| Formula | Space group | Functional | Formation enthalpy [eV/atom] |
|---|---|---|---|
| CrPd5Te | P4/mmm, No. 123 | PBEsol | -0.1 |